{"formula": "amorphous HfO2 on amorphous Al2O3", "case": "O atom (bonded to 3 Al at 1.73 to 1.94 Å; 3.7 Å from the defect's centre; 3.7 Å into the amorphous Al2O3 from the interface) at interstitial H (charge -1; 4.7 Å into the amorphous Al2O3 from the interface) in a stack", "xc": "PBEsol ΔSCF on HSE06 geometries", "remark": "atoms' shifts narrowly missed their lab check; one small model of the interface", "screening contribution to the O 1s binding-energy shift with respect to the average inside the a-Al2O3 without the defect [eV]": 0.25}
{"formula": "clean AlN(10-10)", "case": "surface Al atom (bonded to 3 N, and to N of the adsorbate; level with the adsorbate-free surface's top heavy atom) beside intact adsorbed Hf(NEtMe)4, coverage 0.59 per nm²", "xc": "r²SCAN+rVV10", "remark": "partly dissociated, with a bond stretched by over 18%; at best metastable, as a reacted form is lower", "distance from Al to its nearest bonded N neighbour [Å]": 1.87, "largest bond length d(Al–N) [Å]": 1.90, "Al–N bond length to the adsorbate [Å]": 1.92}
{"formula": "bare hexagonal La2O3(0001) surface", "case": "Cl atom (bonded to 2 La of the surface) of reacted SiH2Cl2 (split into ClH2Si (on La and O) and Cl (on La)), coverage 0.83 per nm²", "xc": "HSE06 ΔSCF on r²SCAN+rVV10 geometries", "remark": "not checked against measurements; other products may be lower; a little less sure, as it converged slowly", "EB(Cl 2p3/2) − EB(Cl 2p3/2, Cl bonded to Si in SiH2Cl2 gas) [eV]": -4.00}
{"formula": "aqueous cleavage of the Si-N bond of Si(OSi(OH)3)(OH)2-NHSiH3 (a cluster model of nitride with silica on it) by HF2⁻ with NH4⁺", "case": "3 further explicit waters, etchant at 1 mol/L, its parts already together, associative path", "xc": "r²SCAN-D4/SMD//B3LYP-D4", "remark": "this method missed its lab check; the change with temperature is unreliable; ωB97M-V's Si-N barriers are far below those from measured etch rates", "decadic logarithm of the Eyring–Polanyi rate per bond in s⁻¹ at 80 °C with the pre-formed etchant complex at 1 mol dm⁻³": 6.3}
{"formula": "amorphous In-Ga-Zn oxide (In:Ga:Zn = 2:1:2)", "case": "O atom (bonded to 2 In and 2 Zn; 3.37 Å from the defect) at interstitial H (charge +1; as a hydroxyl; nearest metals In at 2.6 Å, Zn at 2.7 Å, In at 2.7 Å, Ga at 2.7 Å and In at 3.0 Å)", "xc": "HSE06 on r²SCAN geometries", "remark": "such values missed their lab check; a learned potential made the glass", "¹⁷O quadrupole coupling constant (C_Q) [MHz]": -1.22}
{"formula": "niobium nitride", "sg": "P-6m2, #187", "case": "Zn in solid solution, rich limits set by the pure elements or spontaneous vacancies, ignoring other compounds", "xc": "PBEsol on r²SCAN geometries", "remark": "the same calculation in r2SCAN missed its lab check", "equilibrium activation energy Q for diffusion via Nb vacancies in the Nb-rich limit, measured from its lowest-energy site [eV]": 5.69, "equilibrium Ea for N-vacancy-assisted diffusion from the ground-state site, Nb-rich [eV]": 5.97, "equilibrium Ea for Nb-vacancy-assisted diffusion from the ground-state site, N-rich [eV]": 3.03, "equilibrium activation energy Q for diffusion via N vacancies in the N-rich limit, measured from its lowest-energy site [eV]": 13.96}
{"formula": "hydroxylated monoclinic HfO2(-111), with 2.3 terminal OH and 2.3 bridging OH per nm²", "case": "gain peak (mostly the O-H stretch of hydrogen-bonded OH bonded to two Hf; the lower in wavenumber of 2 such) in the infrared difference spectrum (after less before, reacting groups only, field normal to the surface, 20 cm-1 line width) of the step O-H* + O-Hf(OH)3* → (O)2Hf(OH)2* + H2O (earlier: HfCl4 binds at O-H and loses Cl as HCl, then H2O replaces the grafted group's Cl with OH, releasing HCl (three times)), 1.3 nm² cell", "xc": "r²SCAN+rVV10", "remark": "such values missed their lab check in r2SCAN+rVV10; the product may have lower forms", "harmonic frequency [cm^-1]": 3121}
{"formula": "amorphous mixed oxide of indium, gallium and zinc in the atomic proportions 5:1:6", "case": "O atom (bonded to 2 In and 2 Zn; 2.83 Å from the defect) at interstitial H (charge -1; as H on metal; nearest metals Zn at 1.7 Å, Zn at 1.8 Å, Zn at 2.9 Å, Zn at 2.9 Å and In at 3.1 Å)", "xc": "DFT (r2SCAN)", "remark": "such values missed their lab check; a learned potential made the glass; usually not the lowest form at this charge", "¹⁷O quadrupole coupling constant (C_Q) [MHz]": -3.71, "η (EFG)": 0.41}
{"formula": "amorphous mixed oxide of indium, gallium and zinc in the atomic proportions 1:3:2", "case": "metal with a share of the trapped electrons at an O vacancy holding one H (charge -1; with two electrons trapped on metals)", "xc": "LAK on r²SCAN geometries", "remark": "such values missed their lab check; a learned potential made the glass; some sites may ionize in a larger cell; some sites include a lasting rearrangement of the glass; most sites are probably less stable than at charge +1", "zinc-67 quadrupolar coupling magnitude C_Q averaged across 11 sites where the atom is zinc [MHz]": 24.4, "smallest magnitude of C_Q = e²qQ/h for ⁶⁷Zn among 11 sites where the species is Zn [MHz]": 12.3, "largest absolute ⁶⁷Zn quadrupole coupling constant C_Q among 11 sites occupied by Zn [MHz]": 45.7, "1σ scatter of absolute ⁶⁷Zn C_Q values over 11 sites occupied by Zn [MHz]": 13.6, "size of the quadrupole coupling C_Q of ⁶⁷Zn, mean over the 3 sites where it's bonded to 2 O [MHz]": 44.5, "size of the quadrupole coupling C_Q of ⁶⁷Zn, mean over the 8 sites where it's bonded to 3 O [MHz]": 16.8}
{"formula": "gas-phase reaction [InMe2Cl]2 → 2 InMe2Cl", "xc": "a collision-limit estimate on PBE0-D3(BJ)", "remark": "not checked against measurements", "upper-bound log10 k(p→∞) at 200 °C, with k in s⁻¹": 4.3, "upper-bound log10 k(p→∞) at 300 °C, with k in s⁻¹": 6.9, "upper-bound log10 k(p→∞) at 400 °C, with k in s⁻¹": 8.6}
{"formula": "rutile germanium dioxide", "sg": "P42/mnm, #136", "case": "O vacancy, net spin 0 μB at charge +2 and 1 μB at charge +1", "xc": "DFT (r2SCAN)", "remark": "one charge is never the lowest (negative U)", "generalized coordinate change ΔQ, charge states +2/+1 [amu^½ Å]": 2.26, "peak atomic displacement for the +2/+1 charge-state pair [Å]": 0.18}
{"formula": "initially bare Al(111), then modified (added Cl: 7.3 per nm²)", "case": "recoil ejection of AlCl2 from the surface, kick along the outward normal to the group AlCl2 as a whole, which has 2 Al-Cl bonds to the surface and whose Al lies 2.07 Å below the highest atom, 0.83 nm² cell at 0 K, one trajectory after a recoil of 6.847 eV, the departing fragment being the kicked atoms with any ligands that hung on them, less any that have broken away", "xc": "r²SCAN molecular dynamics", "remark": "the fragment may still share charge with the slab where its flight was stopped", "greatest force pulling the departing fragment back [eV/Å]": 3.46, "height gained by the departing fragment at the maximum pull-back force [Å]": 1.84}